Calculated properties

We ran PBEsol+D3(BJ) on CaPb2Br5Cl (Cm, No. 8) (remark: doubtful: it includes the strain energy of another functional's geometry) and found that its E_f is -1.5 eV/atom.
We ran HSE06 hybrid DFT on Ge2C3 (C2/m, No. 12) and found that its E_f is 1.0 eV/atom.